First-principles data

compound; space group; case; functional; remark; result
SiC; F-43m; interstitial He at the Si core of the Lomer edge dislocation, Burgers vector 1/2⟨110⟩, line along ⟨110⟩, glide plane (001), core structure: 5/7 ring, one defect per 12.3 Å of line; HSE06 on r2SCAN geometries; "the same calculation in r2SCAN missed its lab check in Si; the crystal between the cell's cores is strongly sheared"; "binding energy to the dislocation (positive = attractive) at a Fermi level 0.34 eV above the VBM 1.47 eV; binding energy to the dislocation (positive = attractive) at a Fermi level 2.18 eV above the VBM 1.47 eV"
gallium monophosphide; F4̄3m; interstitial Li at the core of the 30° Shockley partial dislocation with P core atoms, Burgers vector 1/6⟨112⟩, line along ⟨110⟩, glide plane (111), core structure: glide set, with its core atoms paired along the line, one defect per 15.4 Å of line; r2SCAN; "this method missed its lab check in Si; includes the potential of a charged line, which depends on the cell"; "defect–dislocation binding energy at midgap E_F, q = -1 at the core and q = +1 in the bulk, positive for attraction 0.98 eV; E_b to the dislocation (q = +1, E_b > 0 attractive) -0.04 eV"
GaAs; F-43m; Bi on As's site at the Ga core of the Frank partial of vacancy type, Burgers vector 1/3⟨111⟩, line along ⟨110⟩, fault plane (111), lowest core structure found, one defect per 16.0 Å of line; r2SCAN; this method missed its lab check in Si; E_b to the dislocation (q = 0, E_b > 0 attractive) 0.74 eV
zinc monoxide; P6₃mc; mercury on the zinc sublattice at a threading edge dislocation with b = 1/3⟨11-20⟩, Burgers vector 1/3⟨11-20⟩, line along [0001], glide plane (1-100), core structure: 8 ring, one defect per 10.4 Å of line; HSE06 on r2SCAN geometries; the same calculation in r2SCAN missed its lab check in Si; "binding energy to the dislocation (positive = attractive) at a Fermi level 0.21 eV above the VBM 0.93 eV; binding energy to the dislocation (positive = attractive) at a Fermi level 2.45 eV above the VBM 0.93 eV"